Q: What does HSE06 on r²SCAN+rVV10 geometries give for a slab model of the monoclinic ZrO₂ (001) surface (P21/c, free-standing, 5 cation layers) (bare) (remark: this method missed its lab check; the k-mesh can miss a band edge)?
A: The ionisation potential from the bulk valence band maximum averaged over the two faces is 8.33 eV.

Task: estimate the HSE06 on r²SCAN+rVV10 geometries result for a vacuum-separated HfO₂ (101) slab containing 8 cation planes and constructed from the non-centrosymmetric orthorhombic structure (space group Pca2_1) (polar axis c, with 1 × (F⁻ added on the positive face and H⁺ added on the negative face) per 36 Å² cell) (remark: not checked against measurements; sensitive to the arrangement of H; the k-mesh can miss a band edge).
Answer: ionization potential of the positively poled surface 7.66 eV, IP (P⁻ surface) 6.66 eV, electron affinity (EA) on the face with positive polarisation charge 2.43 eV, Eea (negatively polarised face) 1.43 eV and computed band gap Eg (counting any surface states) 5.23 eV

Q: What does r²SCAN+rVV10 give for a free-standing (-101) film of 8 cation layers cut from monoclinic (P21/c) Hf0.5Zr0.5O2 (Hf and Zr in alternate planes, at -1.5% biaxial strain, bare) (remark: the same calculation in HSE06 missed its lab check; the k-mesh can miss a band edge)?
A: The ionisation potential from the bulk valence band maximum averaged over the two faces is 6.81 eV.

Task: estimate the one-shot HSE06 on r²SCAN+rVV10 orbitals and geometries result for an isolated AlN(112̄0) slab of 10 cation planes built from the P6_3mc wurtzite phase (with 1 H2O taken up on each face per 27 Å² cell) (remark: not checked against measurements; sensitive to the arrangement of H; the k-mesh can miss a band edge).
Answer: ionization energy averaged over both surfaces 6.08 eV, electron affinity averaged over both surfaces 2.37 eV and computed band gap Eg (counting any surface states) 3.72 eV

Q: What does HSE06 on r²SCAN+rVV10 geometries give for a free-standing (11-20) film of 3 cation layers cut from hexagonal (P-3m1) La2O3 (indexed on a 3.9 × 3.9 × 6.1 Å cell, bare) (remark: this method missed its lab check; the k-mesh can miss a band edge)?
A: The ionisation potential from the bulk valence band maximum averaged over the two faces is 5.05 eV.

Q: What does r²SCAN+rVV10 give for a free-standing (-111) film of 6 cation layers cut from monoclinic (P21/c) ZrO2 (bare, doped with 1 Al for Zr and 1 interstitial H per 44 Å² cell, dopants in the second cation layer) (remark: not checked against measurements; the k-mesh can miss a band edge)?
A: The ionization energy of the surface near the dopants is 6.88 eV, the IE (face away from the dopants) is 6.72 eV, the EEA at the dopant-side face is 3.08 eV, the E_vac − E_CBM at the far surface is 2.92 eV and the computed band gap Eg (counting any surface states) is 3.80 eV.

Q: What does one-shot HSE06 on r²SCAN+rVV10 orbitals and geometries give for the 5-cation-layer rutile (P42/mnm) SnO₂(100) slab in vacuum (bare) (remark: this method missed its lab check; the k-mesh can miss a band edge)?
A: The ionisation potential from the bulk valence band maximum averaged over the two faces is 9.25 eV.

Q: What does one-shot HSE06 on r²SCAN+rVV10 orbitals and geometries give for the 6-cation-layer rutile (P42/mnm) TiO₂(100) slab in vacuum (2×2 cell, with 3 H2O taken up on each face per 54 Å² cell) (remark: this method missed its lab check; sensitive to the arrangement of H; the k-mesh can miss a band edge)?
A: The ionisation potential from the bulk valence band maximum averaged over the two faces is 7.20 eV.

Q: What does one-shot HSE06 on r²SCAN+rVV10 orbitals and geometries give for the 26-cation-layer free-standing (210) slab of NaCl-type MgO (Fm-3m) (bare) (remark: this method missed its lab check; the k-mesh can miss a band edge)?
A: The ionisation potential from the bulk valence band maximum averaged over the two faces is 6.41 eV.

Task: estimate the r²SCAN+rVV10 result for a theta-Al₂O₃ (100) slab model (space group C2/m, 6 cation layers, no substrate) (indexed on a 11.8 × 2.9 × 5.6 Å cell, 2×1 cell, with 2 HCl taken up on each face per 33 Å² cell) (remark: the same calculation in HSE06 missed its lab check; some molecules are loosely bound and turn easily; sensitive to the arrangement of H; the k-mesh can miss a band edge).
Answer: ionisation potential from the bulk valence band maximum averaged over the two faces 9.01 eV

Q: What does HSE06 on r²SCAN+rVV10 geometries give for an isolated ZnO(112̄0) slab of 3 cation planes built from the P6_3mc wurtzite phase (bare) (remark: not checked against measurements; the k-mesh can miss a band edge)?
A: The ionization energy averaged over both surfaces is 6.90 eV, the electron affinity averaged over both surfaces is 3.71 eV and the computed band gap Eg (counting any surface states) is 3.19 eV.